Calculated properties

1. P substituting for Si at the Σ9 (221)[1-10] symmetric tilt grain boundary in fluorite CoSi2, substitutional at a Si site 2.0 Å from the GB plane, one solute per 1.27 nm²: r2SCAN meta-GGA (remark: not checked against measurements) segregation energy from a substitutional site in bulk CoSi2 (negative if bound) -0.29 eV